linear response in LDA run on Y₂ZnTl [#225] finished: maximum Stoner product Iχ_0 = 0.53